DFT results

* ordered InAs₀.₄Sb₀.₆ [R3m]: PBEsol E_f -0.10 eV/atom
* PtTa₂ [I4/mmm]: revTPSS (remark: doubtful: it includes the strain energy of another functional's geometry) E_f -0.42 eV/atom